formula & symmetry & functional & result \\
\hline
CsNiTlAs$_2$ & Cmcm & r2SCAN+rVV10 & lowest zone-center optical phonon frequency 26 cm^-1; highest optical phonon frequency for q → 0 including the nonanalytic term 326 cm^-1 \\
Ba3O2(O2) & Imm2 & r2SCAN, of the electrons alone, at long wavelengths & RI 1.916; refractive index anisotropy (Δn) 0.062 \\